First-principles data

| Compound | Space group | System | Method | Remark | Result |
|---|---|---|---|---|---|
| Cd3Mg3S2Se4 | #156 | - | DFT (PBEsol) | - | lowest Γ-point phonon frequency excluding acoustic modes (imaginary reported as negative) 23.21 cm-1 |
| CaNi4O8 (calcium nickel oxide) | #166 | - | rev-vdW-DF2 | doubtful: it includes the strain energy of another functional's geometry | ΔHf -1.30 eV atom⁻¹ |
| γ′-TiNi3 | - | - | HSE06 hybrid DFT | - | N(E) within ~0.2 eV of EF 0.268 states/eV per atom; average Fermi velocity 2.924 10⁵ m/s |
| ZnHgS2 (zinc mercury sulfide) | #156 | - | SevenNet-l3i5+D3(BJ) (machine-learned potential) | - | lowest Γ-point phonon frequency excluding acoustic modes (imaginary reported as negative) 21.15 cm-1 |
| caesium tribromide | #2 | - | r2SCAN+SOC | - | V/N 48.0 Å3/atom |
| intermetallic Ta3NbAu | #8 | - | MACE-MPA-0 (machine-learned potential) | - | ΔHf 0.00 eV atom⁻¹ |
| intermetallic VCr3 | #71 | - | DFT-LDA | doubtful: it includes the strain energy of another functional's geometry | ΔHf -0.05 eV atom⁻¹ |
| GaAlNSb | #31 | - | vdW-DF-C09 | doubtful: it includes the strain energy of another functional's geometry | ΔHf -0.28 eV atom⁻¹ |
| Ba2P | I41/amd | on the lattice of Sr2P | DFT (PBEsol) | - | computed E_gap 0.00 eV |
| Hf4AuN2S | #187 | - | DFT (PBEsol) | - | V/N 14.7 Å3/atom |
| Mg2HgZn2Se5 (magnesium mercury zinc selenide) | #160 | ε_[11-20] = +1%, uniaxial | r2SCAN meta-GGA | - | lowest Γ-point phonon frequency excluding acoustic modes (imaginary reported as negative) 20.68 cm-1 |
| intermetallic Sr2PtZn | #160 | - | HSEsol | - | lowest Γ-point phonon frequency excluding acoustic modes (imaginary reported as negative) 74.78 cm-1 |